Computed values

Within PBEsol, Hf₂W (Cmmm, orthorhombic) (-1.2% uniaxial strain along [010]) is found to have a lattice constant a of 3.322 Å, a lattice constant b of 14.23 Å, a lattice constant c of 4.788 Å, a density of 15.88 g/cm³, a mean distance to the nearest neighbour of 2.804 Å and a shortest distance from W to its first shell of neighbours of 2.635 Å.
L10 iron palladium (P4/mmm, tetragonal) (at 10 GPa) was studied in PBEsol, where its change in volume equals -4.412 %.